First-principles data

adsorbate-free wurtzite-type ZnO(10-10), etch step *ZnF + HF(g) → *ZnF-F + H (on 1 O), where F is shared with Zn (HF splitting its H-F bond; once the site has reacted with 1 HF), computational cell spanning 1.34 nm² in the surface plane by HSE06-D3(BJ)//r²SCAN+rVV10 (remark: not checked against measurements) -> adsorption energy ΔE_ads of the unreacted species (more negative = more strongly bound) -1.06 eV, product energy minus the sum of the isolated reactant energies -0.99 eV, energy of the same dissociation from the separated reactants to its lowest product found, which may be bonded otherwise than in the equation -1.11 eV
clean Ge(001)-2×1, reaction NH3(g) → NH2* + H* (dissociative adsorption; NH2 goes to the Ge atom and H to the Sn atom) at neighbouring atoms of two dimers in one row (bare Ge and bare Sn), 2.56 nm² cell by HSE06-D3(BJ)//r²SCAN+rVV10 (remark: not checked against measurements) -> E_ads of the unreacted molecule (negative = bound) -1.18 eV, reaction energy with the separated reactants as the zero of energy, to the product -0.30 eV